DFT results

We ran r2SCAN on a 2D sheet of TlLuPI (remark: doubtful: it includes the strain energy of another functional's geometry) and found that its E_f is -1.13 eV atom⁻¹.
We ran PBE on ZrSnSi4C2Ge4 (space group Pmm2) (1 + 1 superlattice) and found that its E_f is 0.25 eV atom⁻¹.
We ran PET-MAD-S 1.6 (machine-learned potential) on NbTaLi2N2Cl2 (space group P-6m2) (3 + 3 superlattice) and found that its E_f is -1.04 eV atom⁻¹.
We ran rSCAN on a sheet of WSSe (remark: doubtful: it includes the strain energy of another functional's geometry) and found that its E_f is -0.75 eV atom⁻¹.
When Zr3Hf3C2N2 (space group R32) (1 + 1 superlattice) is calculated with LDA (remark: doubtful: it includes the strain energy of another functional's geometry), the E_f is -1.25 eV atom⁻¹.
We ran LDA on Bi2Sn2Ni3 (space group Cm) (remark: doubtful: it includes the strain energy of another functional's geometry) and found that its E_f is -0.14 eV atom⁻¹.
When SnAu2Y2Ge (space group P3m1) (2 + 2 superlattice) is calculated with PBE, the E_f is -0.83 eV atom⁻¹.
When InScGaAlO6 (space group R3) (1 + 1 superlattice) is calculated with MACE-MPA-0 (machine-learned potential), the E_f is -2.60 eV atom⁻¹.
When Cs2SnGeBr6 (space group P4/mmm) (2 + 2 superlattice) is calculated with r2SCAN (remark: doubtful: differences from other cells or methods may come from unequal k-meshes, smearings or other settings), the E_f is -1.38 eV atom⁻¹.
When ordered NbAs0.5P0.5 (space group Cm) is calculated with PBE, the E_f is -0.86 eV atom⁻¹.
We ran PBE+D3(BJ) on ZrHfSe2Te2 (space group Pm) and found that its E_f is -1.09 eV atom⁻¹.
When NaCsTe (space group P4/nmm) is calculated with PET-MAD-S 1.6 (machine-learned potential), the E_f is -1.26 eV atom⁻¹.
We ran PBE+D3(BJ) on HfSSe (space group P3m1) and found that its E_f is -1.52 eV atom⁻¹.
We ran PBE+D3(BJ) on ReMoS2Se2 (space group Cm) and found that its E_f is -0.56 eV atom⁻¹.
When Mg2PbHgSe4 (space group P3m1) (3 + 3 superlattice) is calculated with PBE (remark: doubtful: it includes the strain energy of another functional's geometry), the E_f is -0.75 eV atom⁻¹.
When CrFeCN (space group P3m1) (2 + 2 superlattice) is calculated with PBE, the E_f is 0.07 eV atom⁻¹.